First-principles data

## amorphous InGaZnO4 (a-InGaZnO4), Zn atom (bonded to 4 O; 3.42 Å from the defect) at interstitial H (charge +1; as a hydroxyl; nearest metals Zn at 2.3 Å, Ga at 2.5 Å, Zn at 2.6 Å, Ga at 2.7 Å and Zn at 3.4 Å)
LAK on r²SCAN geometries results
remark: such values missed their lab check; a learned potential made the glass
⁶⁷Zn C_Q: 32.9 MHz

## surface-fluorinated α-Al2O3(0001), 15.3 F nm⁻², reaction AlCl3* → Al vacancy + AlCl3(g) at a top Al atom (originally bonded to 3 O and 3 F), 1.37 nm² cell
r²SCAN+rVV10 results
remark: not checked against measurements; a state may be metastable
etch product desorption energy: 1.60 eV

## SiO2 on Si0.75Ge0.25(110) strained to Si, O atom (bonded to 2 Si at 1.62 to 1.69 Å with an angle of 126°; 3.2 Å from the defect's centre; 0.9 Å into the amorphous SiO2 from the interface) at a Si dangling bond (backed by two Si and one Ge) (charge -1; 0.6 Å into the Si0.75Ge0.25 from the interface) in a stack
HSE06 ΔSCF results
remark: atoms' shifts narrowly missed their lab check; one small model of the interface
O 1s chemical shift relative to the same atom in the absence of the defect: -0.60 eV

## clean W(100), one impact of a neutral 8 eV He atom, incident along the normal, on a line that passes 0.81 Å from W at the top and 1.67 Å from W 1.5 Å below the top, slab at 0 K, at the moment of the greatest force on the projectile
RPBE on r²SCAN geometries results
remark: not checked against measurements; one trajectory, not a mean
relative potential energy (reference: substrate at rest, projectile far from the surface): 6.08 eV

## removal of one fluorine atom from an isolated SiHFCl2 molecule to leave SiHCl2
r²SCAN-D4//ωB97X-D3(BJ) results
remark: not checked against measurements
D_0: 6.47 eV

## L12 MgAg3, averaged over orientations, single crystal with fully diffuse surfaces
r²SCAN+SOC + a Boltzmann size-effect model results
remark: not checked against measurements; its bulk resistivity comes from a calculation that missed its lab check
ρ_film (5 nm, 295 K): 10.6 μΩ cm
ρ_film (10 nm, 295 K): 7.09 μΩ cm
ρ_film (20 nm, 295 K): 5.14 μΩ cm
ρ_film (50 nm, 295 K): 3.87 μΩ cm

## zinc-blende GaAs (F-43m, #216), beryllium-on-gallium substitution, charge -1, no free-carrier scattering, 1e20 defects/cm³
HSE06 (partly with r²SCAN force constants) + T-matrix and Boltzmann transport results
remark: the same calculation in r2SCAN missed its lab check on dopants that give free carriers; the defect's scattering is probably a little low
average phonon-defect scattering rate at 0.5 THz due to force-constant changes only: 0.0013 ns⁻¹
average phonon-defect scattering rate at 1 THz due to force-constant changes only: 0.030 ns⁻¹
average phonon-defect scattering rate at 1.5 THz due to force-constant changes only: 0.24 ns⁻¹
average phonon-defect scattering rate at 2 THz due to force-constant changes only: 2.2 ns⁻¹
average phonon-defect scattering rate at 3 THz due to force-constant changes only: 12 ns⁻¹
average phonon-defect scattering rate at 4 THz due to force-constant changes only: 4.0 ns⁻¹

## a-Si3N4 slab carrying 4.3 F and 4.3 NH per nm² of surface, etch step (*N)2SiF2 + HF(g) + NH3(g) → (*N)SiF3 + *NH + NH3(g) (HF breaking the Si-N back bond, with NH3 as the proton's relay; once the site has reacted with 1 HF), at the Si that starts bonded to F at 1.58, F at 1.58, N at 1.72 and N at 1.74 Å, whose 1.72 Å bond breaks, 1.16 nm² cell
rev-vdW-DF2//r²SCAN+rVV10 results
remark: not checked against measurements; its edge-sharing tetrahedra may be unusually reactive; one patch of a glass that a learned potential made; one site of one small amorphous model; the surface is metastable, as it has a lower form
ΔE (separated reactants → separated products): -0.90 eV
reaction energy from separated reactants to adsorbed products: -1.32 eV

## chlorine substituting for oxygen in amorphous indium gallium oxide with In:Ga = 3:1, mean over sites
DD-PBE0 results
remark: a learned potential made the glass; not checked against measurements; some sites trap no further electrons; some of its traps are shallow in r2SCAN, and may ionise in a larger cell
E_c − ε(-/+): -0.51 eV

## the reaction Ir(Me-amd)(CO)2* + O* → Ir(Me-amd)(CO)* + CO2* on Ir(111), Me-amd: N,N'-dimethylacetamidinate
rev-vdW-DF2 results
Ir-C separation at the saddle point for the dissociating bond: 3.15 Å
forming C-O bond distance at the TS: 1.84 Å
imaginary frequency of the transition state (magnitude, rigid slab): 408 cm⁻¹
net Bader charge on the adsorbate in the activated complex: -0.41 e
ZPE correction to E_a,fwd: 0.00 eV

## gas-phase ion-pair formation e⁻ + AlCl(NMe3) → Al(NMe3)⁺ + Cl⁻ + e⁻
r²SCAN-D4//ωB97X-D3(BJ) results
remark: not checked against measurements
0 K thermochemical threshold energy: 6.35 eV

## the second transition state in the aqueous cleavage of the Si-O bond of SiF3-OSiH3 (a cluster model of SiO2) by water (helped by F⁻), 3 further explicit waters, etchant at 1 mol/L, associative path; at this point: Si-O forms
ωB97M-V/SMD//B3LYP-D4 results
Wiberg bond order (WBO) of the silicon–oxygen bond to the leaving group: 0.68
IAO-derived charge of the silicon center: 2.02 e
IAO charge on the leaving O: -1.03 e
Wiberg index for the partially formed Si-O bond: 0.07

## the reaction cyclo[C(CC)CHCHCHCHCH]* → cyclo[C(CC)CCHCHCHCH]* + H* on Ru(10-15)
harmonic transition-state theory on RPBE//rev-vdW-DF2 results
decadic logarithm of the forward rate coefficient in s⁻¹ at 200 °C: 5.4
decadic logarithm of the forward rate coefficient in s⁻¹ at 300 °C: 6.7
decadic logarithm of the forward rate coefficient in s⁻¹ at 400 °C: 7.7
base-10 logarithm of the per-site reverse rate constant in s⁻¹ at 300 °C and unit coverages: 6.9

## CCHCHCHCO* on Ni(111)
rev-vdW-DF2 results
minimum adsorbate–surface C–Ni distance: 1.83 Å
minimum adsorbate–surface O–Ni distance: 2.02 Å
d_max(C-C) within the adsorbate: 1.46 Å
maximum C–H bond distance in the adsorbate: 1.10 Å
carbon–oxygen bond length in the adsorbate: 1.27 Å

## OH-terminated α-cristobalite SiO2(101), 4.9 single SiOH/nm², reaction O-SiH(NMe2)2* + H2O2 → O-Si(NMe2)2(OH)* + H2O (oxidant's insertion; following O-H* + SiH(NMe2)3 → O-SiH(NMe2)2* + HNMe2; the grafted Si is bonded to one O of the surface), 1.63 nm² cell
ωB97M-V//r²SCAN+rVV10 with a CCSD(T) cluster correction results
remark: not checked against measurements
transition-state energy relative to the adsorbed state: 1.34 eV
saddle-point energy relative to the separated reactants: 0.60 eV
backward barrier from the adsorbed products: 6.04 eV

## adsorbed OSiO on Si-terminated NbSi2(10-12)
rev-vdW-DF2 results
remark: this method missed its lab check
ΔE_f (vs. H2O(g), SiH4(g), H2(g)): -2.77 eV